Q: What does HSE06 on r2SCAN geometries give for an In atom (neighbours O at 2.06, 2.08 and 2.14 Å; H at 1.71 Å; nearest metal Zn at 3.16 Å; 1.71 Å from the defect) at interstitial H (charge -1; as H on metal; nearest metals In at 1.7 Å, Zn at 2.8 Å, Ga at 3.6 Å and Ga at 3.8 Å) in a-InGaZnO4 (low density, 4.75 g/cc) (remark: such values missed their lab check, which had only other elements; a learned potential made the glass; usually not the lowest form at this charge)?
A: The ¹¹⁵In nuclear quadrupole coupling constant (C_Q) is -455 MHz and the quadrupole asymmetry parameter η is 0.40.